Task: estimate the RPBE on rescaled r2SCAN geometries result for interstitial sulfur in trinickel aluminide (Pm$\bar{3}$m) (under 1 bar each of H2S and H2, if no compound forms) (remark: not checked against measurements; run without spin, though r2SCAN would give the crystal moments).
Answer: log10 of the solubility in S atoms per host atom (100 °C) -23.4, log10 of the solubility in S atoms per host atom (400 °C) -14.6 and log10 of the solubility in S atoms per host atom (800 °C) -10.4